Calculated properties

α-Al2O3, Re dopant on an Al site (Re_Al), total magnetization (μB): 1 for q = +3, 2 for q = +2 | r²SCAN | configuration-coordinate difference ΔQ between the q = +3 and q = +2 equilibrium geometries 1.09 amu^½ Å | largest single-atom relaxation between charge states +3 and +2 0.13 Å
Nb_Ni in FM Ni(100) (site depth 5.2 Å) | r2SCAN+rVV10 on rescaled rev-vdW-DF2 geometries (remark: the same calculation in rev-vdW-DF2 missed its lab check on pure metals) | Nb-for-Ni substitutional energy E_subst (reference states: pure solid Nb, pure ferromagnetic solid Ni) -0.36 eV
gaseous Rh(hfac)(CO)2, name: dicarbonyl(hexafluoroacetylacetonato)rhodium | binary-encounter-Bethe (BEB) theory on Hartree-Fock orbitals with an ωB97M-V threshold (remark: not checked against measurements) | total ionisation cross section σ_ion for 10 eV electrons 0.0983 Å²
bilayer of GaSe-type In2SSe (S-In-In-Se from the bottom) in AbbA CbbC stacking, registry given bottom first, anions in caps | HSE06-D3(BJ) on r2SCAN+rVV10 geometries (remark: not checked against measurements) | potential step (top vacuum minus bottom vacuum) 351.3 mV
reaction CO2* → CO* + O* on Ru/Si-terminated CsCl-type RuSi(110) precovered with 6.2 CO per nm², surface cell area 0.97 nm² | harmonic transition-state theory on RPBE//rev-vdW-DF2 (remark: any barrier to entering the layer is left out) | log₁₀ of the reaction probability per gas-surface collision at 300 °C, without blocking by the layer -12.5
monoclinic Ga2O3, Au dopant on a Ga site (Au_Ga), at the Ga site with 6 O neighbors (average distance 2.00 Å), spin moment 1 μB in the -1 charge state and 0 μB in the -2 charge state | HISS (remark: it has rearranged away from the named sites; one vibration describes it poorly; such barriers missed their lab check, and real ones can be far lower) | classical e⁻ capture barrier (CCD curve crossing, q_initial = -1) 0.30 eV | Marcus electron-capture barrier, q = -1 0.12 eV
amorphous InGaZnO4 of low density (4.75 g/cm³), In atom (neighbours O at 2.07, 2.11 and 2.12 Å; nearest metal Ga at 2.96 Å; 1.72 Å from the defect) with the most spin in its sphere at an O vacancy with one H 4.1 Å away (charge 0; as H on metal; the missing O was bonded to 1 In and 2 Ga; the metals nearest to the vacant site are In at 1.7 Å, Ga at 2.3 Å, Zn at 2.3 Å, Zn at 3.8 Å and Ga at 3.8 Å) | r²SCAN (remark: a learned potential made the glass; this form is never the stable one in HSE06) | s-projected atomic spin population (PAW sphere) 0.172 electrons | p-projected spin density integrated over the atomic PAW sphere 0.097 electrons | d spin density integrated over the atom's PAW sphere 0.000 electrons
bilayer of SnSSe (Se-Sn-S from the bottom) on SnSSe (S-Sn-Se from the bottom) in AbC CbA stacking, registry given bottom first, anions in caps | optB86b-vdW (remark: not checked against measurements; sensitive to the choice of valence shells) | E − E(AbC AcB) 92.59 meV per unit cell | perpendicular distance between facing atomic planes of neighbouring layers 3.806 Å
surface-hydroxylated m-HfO2(001) (7.6 OH_br/nm²), Hf atom (in C11H24HfN3; bonded to 3 N and 5 C, and to O of the surface) of reacted HfCp(NMe2)3 (turned into C11H24HfN3 (with H from the slab, on Hf and O)), adsorbate coverage of 0.95 per nm² | r2SCAN ΔSCF on r2SCAN+rVV10 geometries (remark: its lab check passed, but had no case like this; its calibration, in a metal, may not carry over; other products may be lower; less sure for a transition metal in a compound) | binding energy E_b of the hafnium 4f7/2 level with respect to the vacuum level of the surface without adsorbates (calibrated to one measured line) 21.80 eV
amorphous phase of SrTiO3, reaction Sr-O + HF → Sr-F + H-O of one molecule with one Sr-O bond, at one typical 2.59 Å bond of the attacked SrO7 unit, leaving-group O attached to 1 Ti and 3 Sr, its other bonds at 106°, 110° and 118° to this one | r2SCAN+rVV10 (remark: a learned potential made the glass; other bonds change too; the molecule falls apart with no barrier; the attacked bond doesn't fully break) | ZPVE contribution to the reaction energy ΔE_r (w.r.t. the gas-phase reactant and guest-free glass) 0.08 eV
one adsorbed cobalt atom at a step with a triangular microfacet (B type) on the (0001) surface of zinc | transition-state theory on r2SCAN+rVV10 (remark: this method missed its lab check on barriers; the adatom is metastable, as it's lower once it enters or rearranges the surface; probably depends on the cell's size; the prefactor is assumed, and may be tenfold off) | k_terrace per path for hopping (T = 25 °C) 4e+09 s⁻¹ | k_terrace per path for hopping (T = 100 °C) 2.2e+10 s⁻¹ | k_terrace per path for hopping (T = 250 °C) 1.6e+11 s⁻¹ | k_terrace per path for hopping (T = 400 °C) 5.4e+11 s⁻¹
In-Ga-Zn oxide (amorphous, 4:1:1 metal atomic ratio), In atom (with a share of the trapped electrons; neighbours O at 2.09, 2.10, 2.21 and 2.29 Å; nearest metal In at 2.97 Å; 1.62 Å from the defect) at an O vacancy (charge 0; the missing O was bonded to 4 In; nearest metals In at 1.6 Å, In at 1.9 Å, In at 2.0 Å, In at 2.7 Å and In at 3.6 Å) | LAK on r2SCAN geometries (remark: such values missed their lab check, which had only other elements; a learned potential made the glass) | ¹¹⁵In quadrupolar coupling constant C_Q -204 MHz | EFG asymmetry parameter η 0.65
wurtzite ZnO (P63mc), Tc on Zn's site, charge +3, spin 1, about C3v symmetry, nucleus: O with 4 Zn at 1.90 to 2.00 Å, 4.36 Å from the atom with the most spin, mean of 6 alike | HSE | ¹⁷O principal hyperfine coupling constant (smallest in magnitude) -0.42 MHz | ¹⁷O principal hyperfine coupling constant (middle by magnitude) -0.47 MHz | principal component of A(¹⁷O) with the largest absolute value -1.50 MHz | core correction A_1c to the ¹⁷O Fermi-contact hyperfine coupling 0.19 MHz
near-interface Si dangling bond with three Si back-bonds at SiO2/Si(001), 0.7 Å into the Si from interface 2, total charge +1, reaction: Si-H → bare Si + H on a nearby anion | r²SCAN (remark: one path at one site in one model; the same calculation in HSE06 missed its lab check) | back-reaction barrier, E_b,rev 0.23 eV
(101) surface of α-cristobalite SiO2 with 4.9 Q³ silanols/nm², band of the symmetric N-H stretch of NH2 bonded to Hf (one mode per cell) at the reacting site after the step O-HfBr3* + NH3 → O-HfBr2(NH2)* + HBr (earlier: HfBr4 binds at O-H and loses Br as HBr), cell area 1.6 nm² | r2SCAN+rVV10 (remark: such values missed their lab check in r2SCAN+rVV10; the product may have lower forms) | harmonic frequency 3477 1/cm | band position with Morse anharmonic correction 3320 1/cm | harmonic band position after H → D exchange 2514 1/cm
reaction Hf(Cp)* → Hf* + (Cp)* on Si-terminated HfSi(210) (axes b < c < a) | harmonic transition-state theory on rev-vdW-DF2 (remark: this method missed its lab check on barriers; a much lower path may exist) | log10 of the forward rate coefficient in s⁻¹ at 200 °C -8.5 | log10 of the forward rate coefficient in s⁻¹ at 300 °C -4.7 | log10 of the forward rate coefficient in s⁻¹ at 400 °C -2.1 | log₁₀(k_−1/s⁻¹), reverse step, per site with θ = 1 for each reacting adsorbate, T = 300 °C 8.5
product complex of the gas-phase protolysis Rh(MeCp)(chd) + CH3OH → Rh(CH3O)(chd) + MeCpH, singlet; MeCpH: 1-methylcyclopentadiene, chd: 1,3-cyclohexadiene | PBE0-D3(BJ)//ωB97X-D3(BJ) (remark: not checked against measurements) | relative enthalpy ΔH at 298 K (isolated reactants taken as zero) 91.2 kJ/mol
Ir(111), with a quarter layer of O in fcc hollows (2×2), C atom (bonded to N and 3 C) of intact adsorbed tBuNH2, coverage 0.98 per nm² | PBEsol ΔSCF on r2SCAN+rVV10 geometries (remark: not checked against measurements) | core-level C 1s binding-energy shift (relative to C bonded to N and 3 C in gaseous tBuNH2, after adding the adsorbate-free surface's work function) 0.03 eV
HfZrO4 (Pc), Al on Hf's site next to C on O's site, polar orthorhombic phase, Hf and Zr in alternate (001) planes, charge 0, spin 1/2, on the O site with 2 Hf and 1 Zr at a mean 2.11 Å, about C1 symmetry, nucleus: Zr with 7 O at 2.09 to 2.26 Å, 3.15 Å from the atom with the most spin | HSE | ⁹¹Zr nuclear quadrupole coupling constant (NQCC) -37.4 MHz | EFG asymmetry parameter η 0.73 | N↑ − N↓ in the atom's Voronoi cell 0.009 electrons | s-projected spin magnetization within the atom's PAW sphere 0.003 electrons | p-projected spin magnetization within the atom's PAW sphere 0.001 electrons | d-projected spin magnetization within the atom's PAW sphere 0.006 electrons
tetragonal P42/nmc phase of ZrO2 with selenium on 3.12% of the anion sites, Zr32O62Se2 cell at its equilibrium lattice parameters | HSE06 on r2SCAN+rVV10 geometries (remark: not checked against measurements; the tetragonal cell is distorted, and is tetragonal only on average) | computed energy band gap (counting any defect levels) 3.38 eV
reaction Hf(N(CH3)2)4* + H* → Hf(N(CH3)2)3* + HN(CH3)2* on Hf/N-terminated HfN(100) | harmonic transition-state theory on RPBE//rev-vdW-DF2 (remark: the saddle is only one stage's, and another may be higher; DFT didn't follow the whole path) | log₁₀(k_−1/s⁻¹), reverse step, per site with θ = 1 for each reacting adsorbate, T = 300 °C -3.7
θ-TaN (P-6m2), vacancy-mediated P diffusion on the N sublattice, path: the lowest for long-range travel within one plane | RPBE (remark: a doubtful electronic state; not checked against measurements) | E_mig 4.48 eV
Al(CH3CH(CH2)CH3)(acac) adsorbed on Al/Ru-terminated RuAl(110), acac: acetylacetonate | rev-vdW-DF2 | shortest Al–Ru bond length between adsorbate and surface 2.48 Å | shortest bond from adsorbate Al to surface Al 2.81 Å | shortest H–Ru bond length between adsorbate and surface 1.95 Å | shortest C–Ru bond length between adsorbate and surface 2.18 Å | shortest O–Al bond length between adsorbate and surface 1.95 Å | d_Al–C of the adsorbed species 1.97 Å
In-Ga-Zn oxide (amorphous, 2:1:2 metal atomic ratio), Zn atom (bonded to 4 O; 3.57 Å from the defect) at interstitial H (charge -1; as H on metal; nearest metals Zn at 1.7 Å, Zn at 1.7 Å, In at 3.2 Å, In at 3.2 Å and Zn at 3.5 Å) | LAK on r2SCAN geometries (remark: such values missed their lab check; a learned potential made the glass; usually not the lowest form at this charge) | ⁶⁷Zn NQCC (C_Q) 22.5 MHz
cubic Y2O3, F-Ge pair (F_O–Ge_Y), ground-state configuration in each charge state | DD-r2SCAN (remark: not checked against measurements) | lowest principal elastic dipole moment at charge 0 (positive sign: defect expands the lattice) 3.0 eV | P_2 (q = 0), elastic dipole tensor eigenvalue with P_1 ≤ P_2 ≤ P_3 (positive for expansion) 3.8 eV | maximum eigenvalue of the elastic dipole tensor P_ij for q = 0 (positive = expansive) 7.5 eV
reaction Si(OH)F2-OSiH3 + HF + H3PO4 (aq, Si-O cleavage, SiO2 cluster model), 3 extra explicit H2O, [preassociated etchant] = 1 M, associative mechanism | PBE0-D3(BJ)/SMD//B3LYP-D4 (remark: this method missed its lab check; the change with temperature is unreliable) | log₁₀(k_TST/s⁻¹) per bond (80 °C, [preassociated etchant] = 1 M) 5.3 | log₁₀(k_TST/s⁻¹) per bond (160 °C, [preassociated etchant] = 1 M) 4.8
indium zinc oxide (amorphous, 5 In per 1 Zn), O atom (bonded to 4 In; 3.19 Å from the defect) at an O vacancy with one H 3.7 Å away (charge -1; as H on metal; the missing O was bonded to 3 In; the metals nearest to the vacant site are In at 1.9 Å, In at 2.0 Å, In at 2.4 Å, In at 2.7 Å and Zn at 4.0 Å) | r²SCAN (remark: not checked against measurements; a learned potential made the glass; the structure isn't a minimum in HSE06; it may ionize in a larger cell; metals trap two of the electrons, and in HSE06 such forms are almost never as stable as charge +1; without the cell's charged background, about 0.2 eV higher per unit of positive charge; with the core hole its sign may differ) | initial-state oxygen 1s core-electron binding energy minus its mean value in the film without defects -0.01 eV | defect-induced initial-state shift in the O 1s binding energy of the same atom -0.10 eV
gaseous TaF3Cl2, name: dichlorotrifluorotantalum | G0W0@ωB97X-D3(BJ)//ωB97X-D3(BJ) (remark: not checked against measurements) | E_B of occupied level 7 (numbered from the HOMO, degenerate levels grouped) 15.1 eV | E_B of occupied level 8 (numbered from the HOMO, degenerate levels grouped) 15.5 eV | E_B of occupied level 9 (numbered from the HOMO, degenerate levels grouped) 15.5 eV | E_B of occupied level 10 (numbered from the HOMO, degenerate levels grouped) 16.4 eV | E_B of occupied level 11 (numbered from the HOMO, degenerate levels grouped) 16.6 eV | E_B of occupied level 12 (numbered from the HOMO, degenerate levels grouped) 17.3 eV
In-Ga-Zn oxide (amorphous, 3:2:1 metal atomic ratio), In atom (bonded to 5 O; 3.94 Å from the defect) at an O vacancy holding one H (charge -1; as H on metal; the missing O was bonded to 2 In, 1 Ga and 1 Zn; nearest metals Ga at 1.6 Å, In at 2.1 Å, In at 2.2 Å, Zn at 2.9 Å and Zn at 3.0 Å) | HSE06 on r2SCAN geometries (remark: such values missed their lab check, which had only other elements; a learned potential made the glass; it may ionize in a larger cell; metals trap two of the electrons, and in HSE06 such forms are almost never as stable as charge +1) | ¹¹⁵In quadrupolar coupling constant C_Q 209 MHz
one adsorbed manganese atom at a step with a triangular microfacet (B type) on the (0001) surface of ruthenium | r2SCAN+rVV10 (remark: the program warned about an electronic state; the slab's magnetism may be an artefact) | adatom energy at the step bottom relative to the terrace -0.509 eV
reaction Cu(hfac)(cod)* → Cu(cod)* + hfac* on Al-terminated θ-CuAl2(001) precovered with 15.9 Al per nm², 1.83 nm² cell, cod: 1,5-cyclooctadiene, hfac: hexafluoroacetylacetonate | RPBE//rev-vdW-DF2 (remark: the surface itself rearranges; the saddle has no imaginary mode on a rigid slab) | activation energy from the adsorbed reactant 0.15 eV
a shorted capacitor of tetragonal (P4mm) PbZr0.5Ti0.5O3 (001) between V(001) electrodes, 17 cation planes thick, ending in (Zr,Ti)O2, ordered alloy, bcc V strained to fit the film, abrupt single-domain model | PBEsol with a finer k-mesh on r2SCAN+rVV10 geometries (remark: the same calculation in HSE06 missed its lab check; the electrode is strained by up to 5.3%; carriers spilled into the film in r2SCAN+rVV10, so barriers and fields reflect a pinned band edge, not the interface; electrons in the film probably pin an interface's barrier) | conduction-band offset from the electrode Fermi level (P away from the interface) 0.12 eV | electron barrier Φ_e at the interface with positive bound polarization charge -0.12 eV | φ_Bp at the interface where P points from the electrode into the film 2.27 eV | hole barrier Φ_h at the interface with positive bound polarization charge 2.50 eV